DFT results

formula, space group, system, theory, electronic DOS in a window of about ±0.4 eV centered on the Fermi energy [states/eV per atom]
Mg3HfZr12, P4/mmm, "Ca substituting for Mg (site 1 of 2), 1 in 6", SG4, 1.205